Calculated properties

Crystal, Case, Theory, Remark, Result
polar orthorhombic (Pca21) ZrO2 with Nd on 6.25% of the cation sites and compensating vacancies on 1.56% of the O sites, "(111) film at 0% biaxial strain, one quasi-random Zr30Nd2O63 cell, uniform polarization reversal with the polar and spacer layers swapping roles", HSE06 on r²SCAN+rVV10 geometries, not checked against measurements, polarization switching barrier 32.2 meV per formula unit
polar orthorhombic (Pca21) HfO2 with Lu on 6.25% of the cation sites and compensating vacancies on 1.56% of the O sites, "(001) film at -2% biaxial strain, one quasi-random Hf30Lu2O63 cell, uniform polarization reversal with oxygen crossing the cation planes, through Pbcm", PBEsol, not checked against measurements, polarization switching barrier 146.4 meV per formula unit; end-point energy difference of the switching path (final minus initial) at fixed dopant arrangement 2.0 meV per formula unit; half the switched polarization along c 66.5 μC/cm²